{"compound": "LiAlTe2 (lithium aluminum ditelluride)", "space_group": "I-42d", "method": "r2SCAN+rVV10", "bulk modulus K [GPa]": 32}
{"compound": "Ag8Al6RhHfF32", "space_group": "P-1", "method": "r2SCAN meta-GGA", "bulk modulus K [GPa]": 52}
{"compound": "CaHg2Cd3F12", "space_group": "Pmm2", "method": "r2SCAN+rVV10", "bulk modulus K [GPa]": 111}
{"compound": "GeO6Zr2", "space_group": "P2/c", "method": "r2SCAN meta-GGA", "bulk modulus K [GPa]": 192}
{"compound": "Cu7O4", "space_group": "R-3m", "method": "r2SCAN meta-GGA", "bulk modulus K [GPa]": 78}
{"compound": "AlGa3Mo", "space_group": "R-3m", "method": "r2SCAN meta-GGA", "bulk modulus K [GPa]": 97}
{"compound": "AuBCu5Ge5O18", "space_group": "P1", "method": "r2SCAN+U", "bulk modulus K [GPa]": 75}
{"compound": "Na6Ba2SrTe6", "space_group": "P-3m1", "method": "r2SCAN+rVV10", "bulk modulus K [GPa]": 27}